Calculated properties

PET-OMAD-S (machine-learned potential) run on Zr2NbC2N [P-3m1], (10-10) surface, 5.6 Å film finished: specific surface energy = 3.53 J/m²
PW91 run on GaAlO3 (11-20) surface [R-3], t_film = 7.3 Å finished: ionisation energy = 7.15 eV